DFT results

Crystal	Space group	Method	Auxiliary-field QMC cohesive energy E_coh [eV/atom]	Ratio of the correlation contribution to the total cohesive energy [%]
Cs2CaBr4	I4/mmm	AFQMC on cohesion (with the RPA's size correction)	3.50	24.3